Calculated properties

LDA predicts that the (11-20) surface of Ge5Si2C [P3m1] (7.5 Å film) has a valence band maximum below the vacuum level of 4.88 eV.

PBE gives the (010) surface plane of BeLiBO3 [P-1, no. 2] (4.0-Å-thick slab) a valence band maximum below the vacuum level of 5.44 eV.

PBE predicts that the (001) surface plane of CdSb4 [P2_1/c, no. 14] (13.6-Å-thick slab) has a valence band maximum below the vacuum level of 4.66 eV.

PBEsol gives the (11-20) surface plane of wurtzite Si0.5Ge0.5 (H-terminated 9.8 Å slab) a valence band maximum below the vacuum level of 4.58 eV.

HSE03 gives the (11-20) surface of SnGe4SeTe4 [R3m] (4.2 Å film) a valence band maximum below the vacuum level of 5.06 eV.

PBE gives the (11-20) surface plane of ordered Ga0.5Al0.5P [R3m, no. 160] (7.7-Å-thick slab) a valence band maximum below the vacuum level of 5.51 eV.

HSE06 predicts that the (11-20) surface plane of Ge5Si [P3m1, no. 156] (H-terminated 8.1 Å slab) has a valence band maximum below the vacuum level of 4.94 eV.

HSE06@PBE gives a (10-10)-cut slab of InAs (indium monoarsenide) (thickness ≈ 8 Å, Sb substituted for the outermost As) a valence band maximum below the vacuum level of 4.52 eV.

PBE predicts that the (100) surface plane of Te5Se [P2, no. 3] (5.8-Å-thick slab) has a valence band maximum below the vacuum level of 5.30 eV.

When CuInS2 (I-42d) is measured, the ionisation energy is 5.05 eV. PBEsol gives the (110) surface plane of roquesite (copper indium disulfide) (3.9-Å-thick slab) a valence band maximum below the vacuum level of 5.42 eV.

revPBE gives the (001) surface plane of MgSiO3 (magnesium metasilicate) [C2/m, no. 12] (5.5-Å-thick slab) a valence band maximum below the vacuum level of 6.21 eV.

rev-vdW-DF2 gives a free-standing 2D crystal of ordered W0.5Mo0.5Te2 [Pmma, no. 51] (layer count 1) a valence band maximum below the vacuum level of 4.90 eV.

r²SCAN gives the (11-20) surface plane of ordered Ga0.5Al0.5Sb [R3m, no. 160] (4.4-Å-thick slab) a valence band maximum below the vacuum level of 5.20 eV.

PBE+D3(BJ) predicts that a free-standing 2D crystal of ordered In0.5Ga0.5Se [P3m1, no. 156] (2-layer-thick film) (remark: doubtful) has a valence band maximum below the vacuum level of 5.73 eV.

HSE06 gives the (001) surface plane of ordered Sn0.5Ge0.5O2 [P2_1/c, no. 14] (7.4-Å-thick slab) a valence band maximum below the vacuum level of 8.49 eV.

LDA predicts that a (001)-cut slab of ordered Hf0.5Zr0.5O2 (thickness ≈ 8 Å, indexed as {101} in the underlying tetragonal cell, S substituted for the outermost O) has a valence band maximum below the vacuum level of 7.08 eV.

PBEsol gives the (110) surface of rock-salt ScP [Fm-3m] (3.7 Å film) a valence band maximum below the vacuum level of 4.67 eV.

PBE+D3 predicts that the (11-20) surface plane of ordered Ga0.2Al0.8P0.4Sb0.6 [R3m, no. 160] (4.2-Å-thick slab) has a valence band maximum below the vacuum level of 5.16 eV.

PBE+D3(BJ) predicts that the (11-20) surface plane of AlGaO3 [R-3, no. 148] (7.4-Å-thick slab) has a valence band maximum below the vacuum level of 7.14 eV.

LDA gives the (001) surface plane of Ir2SbAsS2 [P2_1, no. 4] (5.9-Å-thick slab) a valence band maximum below the vacuum level of 5.12 eV.

PBEsol predicts that a sheet of Bi2Te2S has a valence band maximum below the vacuum level of 5.43 eV.

RPBE gives the (110) surface plane of zinc-blende copper monobromide (7.9-Å-thick slab) a valence band maximum below the vacuum level of 5.32 eV.

r²SCAN gives a sheet of CrOCl [Pmmn] (1 layer) a valence band maximum below the vacuum level of 6.47 eV.

HSE06@PBE gives the (010) surface of AlInGa4P4As2 [Cm] (5.9 Å film) a valence band maximum below the vacuum level of 5.60 eV.